DFT results

[r2SCAN + defect scattering theory] ScAl [Pm-3m] (remark: not checked against measurements; may not be converged with the cell's size; it's magnetic in only some functionals): residual resistivity per at.% of excess Sc (dilute limit, with Sc on Al's site as the compensating defect) = 16.6 μΩ cm
[RPBE + defect scattering theory] scandium monosilicide [Cmcm] (remark: not checked against measurements; it's magnetic in only some functionals): residual resistivity per at.% of excess Sc (dilute limit, with Si vacancy as the compensating defect) = 103 μΩ cm